Formula; Space group; Functional; Average volume per atom [Å³ per atom]
cubic molybdenum carbide MoC; F-43m, cubic; vdW-DF-C09; 12.7